According to HSE06 hybrid DFT, ordered Ge0.5Si2.5C (space group P3m1) has a calculated band gap Eg of 0.00 eV.

According to DFT (PBEsol), the (11-20) surface of Mg2Pb3S3Se2 (space group R-3m) (4.0 Å film) has a calculated band gap Eg of 2.39 eV.